Computed values

At the hybrid DFT (HSE06) level, tetragonal Zn4S3Te in P-4m2, #115 shows a calculated max. energy gap near E_F of 2.076 eV and a calculated ε(lowest unoccupied) − ε(highest occupied) of 2.076 eV.